Computed values

formula	case	functional	remark	log10 of the net rate per site in s⁻¹, ignoring competing reactions (150 °C)	log10 of the net rate per site in s⁻¹, ignoring competing reactions (250 °C)	log10 of the net rate per site in s⁻¹, ignoring competing reactions (350 °C)	log10 of the net rate per site in s⁻¹, ignoring competing reactions (450 °C)
methylated amorphous SiO2 (a model of SiOCH), with 2.8 Si-CH3 and 1.4 OH per nm²	reaction O-H* + SiMe2(nOct)(NMe2) → O-SiMe2(nOct)* + HNMe2 (SiMe2(nOct)(NMe2) = (dimethylamino)dimethyl(octyl)silane), 2.90 nm² cell, gas at 10 Pa	transition-state theory on HSE06-D3(BJ)//r²SCAN+rVV10	r2SCAN+rVV10 missed its lab check on sticking probabilities; one patch of a glass that a learned potential made; the slab may have a lower form	-1.1	-1.9	-2.4	-2.8